First-principles data

cinnabar-type mercuric selenide (+3.6% shear strain between [11-20] and [1-100]) was studied in r2SCAN+rVV10, where its hole effective mass (harmonic mean over directions) equals 0.797 m_e, its median photon energy of the optical transitions equals 3.696 eV, its total energy per atom referenced to zero strain equals 1.622 meV atom⁻¹ and its shear stress component equals 0.545 GPa. In the lab, unstrained HgSe (zinc blende, F-43m) shows a hole mass of 0.78 m_e.
Within DFT-r2SCAN, Mg3Cd4S6Se (R3m, no. 160) is found to have a hole effective mass (harmonic mean over directions) of 0.516 m_e.
Within TASK, rocksalt sodium fluoride (remark: doubtful) is found to have a hole effective mass (harmonic mean over directions) of 5.178 m_e.
Within DFT-r2SCAN, Y2Si2O7 (P21/m) (-0.5% biaxial strain in the (010) plane) (remark: doubtful) is found to have a hole effective mass (harmonic mean over directions) of 4.314 m_e.
Within r2SCAN+D3(BJ), BaAs2F8 (C2/m) is found to have a hole effective mass (harmonic mean over directions) of 2.969 m_e.
GaCuSTe (Cc, no. 9) was studied in AM05, where its hole effective mass (harmonic mean over directions) equals 0.227 m_e.
Within rev-vdW-DF2, SO3 (P21/c) (-1% uniaxial strain along [001]) is found to have a hole effective mass (harmonic mean over directions) of 3.384 m_e, a total energy per atom referenced to zero strain of 0.317 meV atom⁻¹ and a σ (uniaxial, tension positive) of -0.240 GPa.
chalcopyrite silver gallium telluride (+1% biaxial strain in the (001) plane) was studied in MS-PBEl, where its hole effective mass (harmonic mean over directions) equals 0.118 m_e.